Ti2W2Co2NiPt (space group Cmmm) was studied in MACE-MPA-0 (machine-learned potential), where its energy relative to the composition-weighted average of TiWCoPt and TiWCoNi in their Pmmm forms equals 2.696 meV/atom.

NbRuCoAg (space group Pmmm) was studied in PET-OMat-S (machine-learned potential), where its enthalpy of formation equals 0.14 eV/atom.

Within r2SCAN, LaPd₄In₂ intermetallic (space group I4/mmm, tetragonal) is found to have a unit-cell parameter a of 6.857 Å, a cell parameter along the c axis of 5.756 Å, a crystal density of 9.746 g/cm^3, a mean nearest-neighbour (NN) spacing of 2.809 Å and an average distance from In to its 10 nearest neighbors of 2.862 Å.

Within LDA, nickel on the copper site in chalcopyrite-type CuPN₂ (1-in-16 replacement) is found to have a total spin magnetic moment of the cell of 1 μB and a maximum local spin moment of 0.793 μB.